Simulation summary

The reaction O-H* + WF6 → O-WF5* + HF (first ligand exchange) on α-quartz SiO2(0001) with 9.7 geminal silanols per nm² (simulation cell of area 1.44 nm²) was studied in rev-vdW-DF2//r2SCAN+rVV10 (remark: r2SCAN+rVV10 missed its lab check on barriers; a lower path may exist), where its activation barrier (from the adsorbed state) equals 0.93 eV, its transition-state energy (relative to the separated reactants) equals 0.69 eV, its reverse barrier (from an intermediate) equals 0.35 eV and its overall barrier (largest rise from any state to a later one, desorption included) equals 0.93 eV. Within rev-vdW-DF2//r2SCAN+rVV10, the reaction Ga(CH3)3(g) → Ga(CH3)2* + CH3* (dissociative adsorption; Ga(CH3)2 goes to the N atom and CH3 to the Al atom) at two top atoms that face each other across a trough (bare Al and bare N) on clean (10-10) surface of AlN (surface supercell of 1.23 nm²) (remark: r2SCAN+rVV10 missed its lab check on barriers; a higher saddle may lie on the way; the saddle covers only a later part of the step; the saddle may be that of another motion) is found to have an activation barrier (from the start of the path) of 0.05 eV and a transition-state energy (relative to the separated reactants) of -1.78 eV.